At the HSE06 hybrid DFT level, Zr2N2Se in C2/m shows a theoretical bandgap of 1.12 eV. At the rSCAN level, Mo2BaO4 in Imma (remark: doubtful: it includes the strain energy of another functional's geometry) shows a heat of formation of -2.08 eV/atom. At the DFT (PBEsol) level, Al3InAs4 in P-43m shows an average volume per atom of 24.1 Å3/atom. According to RS-DDH, TiMg2O4 in P-3m1 (strained +4.5% in shear between [1-100] and [0001]) has a theoretical direct gap Eg,dir of 7.248 eV. At the r2SCAN+SOC level, Sn3Ge2 in Imm2 (at 2 GPa) shows a density of states within about 0.2 eV of the Fermi energy of 0.053 states/eV per atom. At the SG4 level, ilmenite-type TiZnO3 ((0001) in-plane biaxial strain of +2.4%) shows an average volume per atom of 10.6 Å3/atom. According to DFT (PBEsol), Hg4As5P3 in P1 (remark: doubtful) has a directional harmonic mean hole mass ⟨1/mh*⟩⁻¹ of 0.481 m0. According to r2SCAN0, Ga6SbAs5 in Cm has a theoretical bandgap of 1.52 eV. According to PET-OMAD-S (machine-learned potential), In5NP4 in I-4 has an average volume per atom of 23.0 Å3/atom. At the PBEsol+DMFT level, NbO in Pm-3m (-0.5% uniaxial strain along [111]) shows a highest long-lived on-site d-electron moment in the paramagnetic (PM) phase of 0.119 μ_B, a largest unscreened (instantaneous) d-shell local moment of 1.581 μ_B and an effective mass enhancement of 1.131. At the PET-OMat-S (machine-learned potential) level, RhAl2Ru3Mo2 in Amm2 (remark: without LO-TO splitting) shows a highest phonon wavenumber at q = 0 (without LO–TO splitting) of 377 cm⁻¹. According to DFT (PBEsol), AcCsF4 in P4/mmm (uniaxial [001] strain of +2%) has an average volume per atom of 20.7 Å3/atom. At the HSE06+D3(BJ) level, SiBiSe3 in P-31m shows a heat of formation of -0.46 eV/atom. At the MACE-MPA-0 (machine-learned potential) level, Hg4PbSe5 in Imm2 (remark: without LO-TO splitting) shows a highest phonon wavenumber at q = 0 (without LO–TO splitting) of 151 cm⁻¹. According to OFR2, PtY2Te in R3m has a heat of formation of -1.35 eV/atom. At the DFT-LDA level, MgCdZn4Se2Te4 in C222 shows a me* of 0.09 m0. At the DFT (PBEsol) level, GaScCu2S4 in I-4 shows a theoretical direct gap Eg,dir of 1.534 eV. When SnZnP2 (I-42d) is measured, the band gap is 1.66 eV (298 K, direct). At the HSE06 hybrid DFT level, SnZnP2 in P-4m2 shows a theoretical bandgap of 1.34 eV. At the HSE06 hybrid DFT level, VMgO3 in Cmcm ((100) in-plane biaxial strain of +1.6%) shows a frequency of the lowest Γ-point optical mode (negative values denote imaginary frequencies) of 111.8 cm⁻¹. At the r2SCAN+rVV10 level, ZnCoTi in Cmcm shows a theoretical bandgap of 0.00 eV. According to optB88-vdW, Na4AuIBrCl in P2/m has an average volume per atom of 27.6 Å3/atom. At the rev-vdW-DF2 level, BaAsF in Cmcm ((001) in-plane biaxial strain of -1%) shows a strain energy Es of 1.554 meV per atom and a half-trace of the in-plane stress tensor (compression negative) of -1.039 GPa. At the EAM (force field) level, PdPt6Ti in P4/mmm ((001) in-plane biaxial strain of +1%) (remark: without LO-TO splitting) shows a highest phonon wavenumber at q = 0 (without LO–TO splitting) of 243 cm⁻¹. According to PET-MAD-S 1.6 (machine-learned potential), AlGa2ZnBa in I-4m2 (uniaxial [001] strain of +1%) (remark: without LO-TO splitting) has a highest phonon wavenumber at q = 0 (without LO–TO splitting) of 253 cm⁻¹.